Calculated properties

crystal & system & method & closest iridium–arsenic distance, charge state +2 [Å] & Ir displacement from the ideal lattice site, charge state +2 [Å] & closest iridium–arsenic distance, charge state +1 [Å] & Ir displacement from the ideal lattice site, charge state +1 [Å] & closest iridium–arsenic distance, charge state 0 [Å] & Ir displacement from the ideal lattice site, charge state 0 [Å] \\
\hline
CuAu-ordered Ga$_{0.5}$Al$_{0.5}$As & Ir substitutional on Al, chemically ordered alloy & DD-RSH-CAM & 2.35 & 0.06 & 2.37 & 0.05 & 2.37 & 0.25 \\